Computed values

At the DD-PBE0 level, interstitial F in amorphous In2O3 (at a site where it rests at charge -1 as a fluoride ion, with F bonded to In at 2.20 Å, In at 2.27 Å, In at 2.45 Å, In at 2.48 Å, Fermi level at the conduction band minimum, against ½F2) (remark: a learned potential made the glass; not checked against measurements; one site in one model) shows a formation energy (charge -1) of -2.65 eV.